| Compound | Symmetry | Case | Theory | Remark | Result |
|---|---|---|---|---|---|
| θ-TaN(0001), with a full layer of NH in the places of the next N | - | reaction N-H* + HfCl4 → N-HfCl3* + HCl (first ligand exchange), periodic surface cell, 0.89 nm² | r2SCAN+rVV10 | this method missed its lab check on barriers; its electronic state is in doubt | activation barrier (from the adsorbed state) 0.43 eV; reverse barrier (from the adsorbed products) 0.52 eV; overall barrier (largest rise from any state to a later one, desorption included) 0.47 eV |
| wurtzite aluminium nitride | - | C interstitial defect (C_i) | DD-RSH-CAM | a lower state may be missing; this method missed its lab check | transition level above valence band (+4/+2) 1.30 eV; transition level below conduction band (+4/+2) 5.09 eV; transition level above valence band (+2/+1) 2.71 eV; transition level below conduction band (+2/+1) 3.69 eV; transition level above valence band (+1/0) 3.51 eV; transition level below conduction band (+1/0) 2.89 eV |
| α-quartz SiO2 | P3221 | vacancy of O next to interstitial H, charge +1, atom: Si with 4 O at 1.58 to 1.82 Å, part of the defect | PBEsol ΔSCF on r2SCAN geometries | such values missed their lab check; the frozen core may make Si's shifts 10 to 20% too large | core-level Si 2p binding-energy shift (relative to the perfect crystal) 1.71 eV |
| non-crystalline In–Ga–Zn oxide with [In]:[Ga]:[Zn] = 2:1:1 | - | O atom (bonded to 4 In; 2.92 Å from the defect) at an O vacancy (charge +2; the missing O was bonded to 1 In, 1 Ga and 2 Zn; nearest metals Zn at 1.9 Å, In at 2.4 Å, Zn at 2.8 Å, Ga at 2.8 Å and Ga at 3.6 Å) | HSE06 on r2SCAN geometries | such values missed their lab check; a learned potential made the glass; includes a lasting rearrangement of the glass | quadrupole coupling C_Q of ¹⁷O -3.26 MHz |
| Ir(111), with a quarter layer of O in fcc hollows (2×2) | - | N atom (bonded to 2 C and Hf; N-C 1.45 Å, N-Hf 2.09 Å) of intact adsorbed HfCp(NMe2)3, coverage 0.98 per nm² | r2SCAN+rVV10 | - | height above the adsorbate-free surface's top heavy atom 4.2 Å |
| single W adatom at an A step (with a square microfacet) of Pt(111) | - | - | RPBE | the same calculation in r2SCAN+rVV10 missed its lab check on metal adatoms; the adatom is metastable, as it's lower once it enters or rearranges the surface | adsorption energy at the step's foot, from the free atom (negative if bound) -7.135 eV |
| exit-channel complex of the gas-phase SnCl4 + Zn(C2H5)2 → Sn(C2H5)Cl3 + Zn(C2H5)Cl ligand exchange | - | S = 0 | PW6B95-D3(BJ)//ωB97X-D3(BJ) | not checked against measurements | enthalpy at 298 K relative to the separated reactants -149.5 kJ/mol |
| 10-cation-layer free-standing (11-20) slab of hexagonal wurtzite GaN (P63mc) | - | HCl coverage of 1 per 29 Å² on each side | r2SCAN on r2SCAN+rVV10 geometries | not checked against measurements; sensitive to the arrangement of H | magnitude of the difference between its faces' vacuum levels 0.00 eV |